Simulation summary

Boltzmann equation in PET-MAD, on a structure that the potential relaxed and DFT didn't predicts that BeS (F-43m) (temperature: 300, grain: 20) has a direction-averaged κ_L for 20 nm grains at 300 K from the phonon BTE with an MLIP of 21.82 W/m·K.
Boltzmann equation in PET-MAD, on a structure that the potential relaxed and DFT didn't predicts that Ge1 Ir2 S3 (P21) (temperature: 300, grain: 20) has a direction-averaged κ_L for 20 nm grains at 300 K from the phonon BTE with an MLIP of 2.59 W/m·K.
Boltzmann equation in PET-MAD, on a structure that the potential relaxed and DFT didn't predicts that calcite-type ScBO3 (R-3c) (temperature: 300, grain: 20) has a direction-averaged κ_L for 20 nm grains at 300 K from the phonon BTE with an MLIP of 7.19 W/m·K.